Ga3B2P5 (R3m) was studied in DFT-PBEsol, where its volume equals 16.5 Å3/atom.
beta-CuCNS (P6_3mc) was studied in WC, where its formation energy per atom equals 0.17 eV atom⁻¹.
Within GAM, ordered Mg0.25Hg0.25Zn0.25Cd0.25Te (Cm) (-3% equibiaxial strain in (010)) is found to have a calculated VBM–CBM gap of 0.47 eV.
Within DFT-PBEsol, Cu3Co (Pmmm) is found to have a mean Fermi velocity ⟨vF⟩ of 3.054 10⁵ m/s, a spin polarization around the Fermi energy of -62.58 %, a Hill shear modulus of 69.52 GPa, a polycrystalline Young's modulus (Hill) of 185.0 GPa, a Hill-averaged Poisson ratio of 0.331 and a longitudinal acoustic velocity (polycrystalline average) of 5.425 km/s.